Computed values

Cr1 N5 Nb3 Ru1 in Imm2 was studied in SCAN+rVV10, where its average DOS within approximately ±0.2 eV of the Fermi level equals 0.375 states/eV per atom, its spin polarisation in the vicinity of the Fermi level equals 13.45 % and its largest atomic spin magnetic moment equals 2.790 Bohr magnetons.

Within CHGNet 0.3.0 (machine-learned potential), chalcopyrite CuGaS2 in I-42d (uniaxial [110] strain of -1%) is found to have an energy difference ΔE with respect to the unstrained lattice of 0.251 meV atom⁻¹ and a uniaxial stress (+ tensile, − compressive) of -0.352 GPa.

BaMn2Al2 in I4/mmm was studied in PBEsol, where its magnetic moment equals 0.00 Bohr magnetons per atom.

Within PBEsol, Ca1 Cu2 Sn2 in P4/nmm is found to have a volume per atom of 20.5 Å3/atom.

NbWMoS6 in P3m1 (+3% uniaxial strain along [11-20]) was studied in GFN1-xTB (tight binding) (remark: doubtful: it relaxed to a cell whose proportions differ from the given one's by over 8%), where its average DOS within approximately ±0.2 eV of the Fermi level equals 0.508 states/eV per atom, its energy difference ΔE with respect to the unstrained lattice equals 6.436 meV atom⁻¹ and its uniaxial stress (+ tensile, − compressive) equals 3.884 GPa.

Within PBEsol, C3 Hf3 N2 Ta2 in I4/mmm is found to have a D_calc of 14.02 g cm⁻³, an average nearest-neighbor distance of 2.222 angstrom, an a-axis lattice constant of 3.176 angstrom, a c of 22.58 angstrom and a ⟨d⟩ from the Ta site to its 6 NNs of 2.241 angstrom.

Within r²SCAN, C2 Mg2 Ta1 Ti3 in P3m1 is found to have a D_calc of 5.331 g cm⁻³, an average nearest-neighbor distance of 2.365 angstrom, an a-axis lattice constant of 3.099 angstrom, a c of 14.87 angstrom and a ⟨d⟩ from the Mg site to its 12 NNs of 3.116 angstrom.

As1 S4 Sc4 in C2/m was studied in LDA, where its average DOS within approximately ±0.2 eV of the Fermi level equals 0.265 states/eV per atom.

Within PET-OMAD-S (machine-learned potential), As3 In7 P3 Sb1 in Imm2 is found to have a formation energy per atom of -0.17 eV/atom.

Within TASK, Al3 B3 N3 P2 Sb1 in P31m is found to have a strong-absorption onset (α = 10 μm⁻¹) of 3.265 eV, a reflectivity R(λ = 589 nm) of 23.36 %, a refractive index at 589 nm of 2.869, a k (589 nm) of 0.070, a refractive index at 193 nm of 2.330 and a k (193 nm) of 1.554.

Within PBEsol, Fe2 Nb1 Si1 in Fm-3m is found to have a formation energy per atom of -0.47 eV/atom.

Within HSEsol, Cu4 Pd1 in Immm is found to have a calculated energy gap of 0.00 eV.

Within HLE16, Ba2 Pd2 S3 Se1 in C2 (remark: doubtful) is found to have a directionally averaged hole effective mass (harmonic mean) of 2.112 m₀.

Within rVV10, As1 B4 Ga2 N5 in P3m1 is found to have an average DOS within approximately ±0.4 eV of the Fermi level of 0.139 states/eV per atom.

V4 W3 in I4/mmm (+2.4% [110]/[001] shear strain) was studied in PBEsol, where its calculated energy gap equals 0.00 eV.

In experiments on unstrained NbAl3 (phase not stated), the band gap is 0 eV (metallic, no gap). D022 NbAl3 in I4/mmm (-2% biaxial strain in the (110) plane) was studied in HISS, where its calculated energy gap equals 0.00 eV.